First-principles data

Calculations on a neutral Se-on-Te antisite defect (site 1 of 2) in Ga3InSe3Te (P1) (pure-element reservoirs, 32-atom supercell) with r²SCAN+D3(BJ) yield an E_f of -0.52 eV. With WC, we obtain for the (010) surface of La6CO5 (C2/m) (5.5 Å film) a density of electronic states g(E) within roughly 0.2 eV on either side of the Fermi level of 0.756 states/eV per atom. With PBEsol, we obtain for a (10-10)-oriented AgCl6Rb2Rh surface (P-3m1) (12.0 Å thick) an electron affinity of 3.45 eV. Calculations on BRh4Sc2Zn2 (I4/mmm) with PBEsol yield a calculated E_gap of 0.00 eV.